DFT results

At the ωB97X-D3(BJ) level, gaseous GeH2(C2H4) (name: (ethylene)dihydridogermanium) shows a ZPE correction of 1.852 eV. At the rev-vdW-DF2 level, Mo substituting for one Rh atom 2.2 Å beneath the stepped Rh(211) surface shows a height of the molybdenum atom over the uppermost atoms of the pristine surface of -2.15 Å, an off-site relaxation distance of molybdenum of 0.09 Å, a closest molybdenum–rhodium contact distance of 2.55 Å, an AIM atomic charge q_Mo of 1.01 e and a maximum relaxation distance of any host atom of 0.04 Å. According to rev-vdW-DF2, RhF5 on Al/Rh-terminated RhAl(110) (remark: this method missed its lab check on binding energies) has a G_ads (harmonic), 10 Pa, 200 °C of -5.91 eV, a G_ads (harmonic), 10 Pa, 300 °C of -5.66 eV and a G_ads (harmonic), 10 Pa, 400 °C of -5.41 eV. According to PBE0-D3(BJ)/SMD//B3LYP-D4, Ge–Ge bond cleavage in the SiGe cluster model GeH(SiH3)2-GeH3 by HF2⁻ in aqueous solution (3 added explicit waters, c(etchant) = 1 mol/L, direct no-adduct path instead of the lowest path located) (remark: this method missed its lab check; ωB97M-V's barriers for Ge and SiGe are far above those from measured etch rates) has an effective activation Gibbs energy at 25 °C (maximum rise above the lowest preceding minimum, reactants included) of 177.4 kJ mol⁻¹. According to ωB97M-V/SMD//B3LYP-D4 with 12 explicit outer waters, the aqueous equilibrium [SbF4(H2O)]⁻ + F⁻ ⇌ [SbF5]²⁻ + H2O (remark: this method missed its lab check; the method's mean absolute error on like measurements is 1.8 log units) has a lg K for complex formation at 25 °C of -3.5 and a standard free energy of reaction (ΔG°_r, 25 °C) of 19.8 kJ mol⁻¹. At the r2SCAN-D4//ωB97X-D3(BJ) level, the gas-phase dissociation ZrCp(NH2) → ZrCp + NH2 (remark: not checked against measurements; a ground state's spin is unsure) shows a bond strength (BDE, 0 K) of 4.21 eV. At the r2SCAN meta-GGA level, a Zn atom (neighbours O at 1.90, 1.90 and 1.95 Å; nearest metal Zn at 2.99 Å; 2.35 Å from the defect) at an O vacancy (charge +1; the missing O was bonded to 2 Ga and 1 Zn; nearest metals Ga at 1.8 Å, Zn at 2.4 Å, Ga at 3.0 Å, Ga at 3.1 Å and Ga at 3.2 Å) in amorphous Ga-Zn mixed oxide with a molar Ga-to-Zn ratio of 2:1 (remark: a learned potential made the glass; this form is never the stable one in HSE06) shows a site-projected s spin magnetisation (PAW sphere) of 0.001 electrons, an on-site p spin magnetisation within the PAW radius of 0.002 electrons and a l = 2 spin population in the atom's PAW augmentation sphere of 0.005 electrons. At the DFT-LDA level, rhombohedrally stacked 3L-InSe in the AbbA BccB CaaC configuration (stacking listed bottom to top, anions in uppercase, symmetric dual-gate doping, electronic temperature 300 K, fixed atomic positions) (remark: not checked against measurements) shows a carrier fraction in layer 1 (counted from the bottom) at 3×10¹³ cm⁻² hole doping of 0.28, a carrier fraction in layer 2 (counted from the bottom) at 3×10¹³ cm⁻² hole doping of 0.44, a carrier fraction in layer 3 (counted from the bottom) at 3×10¹³ cm⁻² hole doping of 0.28, a carrier fraction in layer 1 (counted from the bottom) at 1×10¹³ cm⁻² hole doping of 0.26, a carrier fraction in layer 2 (counted from the bottom) at 1×10¹³ cm⁻² hole doping of 0.47 and a carrier fraction in layer 3 (counted from the bottom) at 1×10¹³ cm⁻² hole doping of 0.27.